We ran r2SCAN+U on orthorhombic RbCdCrF6 (rubidium cadmium chromium fluoride) [Imma] and found that its ΔEf is -2.9 eV/atom.

We ran r2SCAN meta-GGA on monoclinic AcGaHfO5 (actinium gallium hafnium oxide) [C2/c] and found that its ΔEf is -3.3 eV/atom.

We ran r2SCAN meta-GGA on BaSrZn [I4mm] and found that its ΔEf is -0.1 eV/atom.

We ran r2SCAN+rVV10 on tetragonal SrAgTe2Se4 [I-42m] and found that its ΔEf is -0.6 eV/atom.

We ran r2SCAN meta-GGA on orthorhombic BaPbO3 and found that its ΔEf is -1.9 eV/atom.

We ran r2SCAN+U on RbPuGe2Cl8 [P-1] and found that its ΔEf is -1.6 eV/atom.

When tetragonal ZrVO4 (zirconium vanadium oxide) [I4_1/a] is calculated with r2SCAN+U, the ΔEf is -3.1 eV/atom.

When trigonal FrLu3F10 (francium lutetium fluoride) [P3m1] is calculated with r2SCAN meta-GGA, the ΔEf is -4.2 eV/atom.